Simulation summary

[rev-vdW-DF2] Zr5Sb3Se (P63/mcm), S substituting for Se, 1 in 4: electronic DOS in a window of about ±0.4 eV centered on the Fermi energy = 0.579 states/eV per atom
[r2SCAN+SOC] α-Ta2C (P-3m1), Sn substituting for Ta, 1 in 18: electronic DOS in a window of about ±0.4 eV centered on the Fermi energy = 0.240 states/eV per atom